Task: estimate the DFT (r2SCAN) result for PtPd₂ in #164 ((0001) biaxial strain, ε = +3%) (remark: without LO-TO splitting).
Answer: maximum zone-center phonon frequency (no LO-TO splitting) 198 1/cm

Task: estimate the DFT (r2SCAN) result for Zn₄P₂IBr in #82.
Answer: E_f -0.56 eV atom⁻¹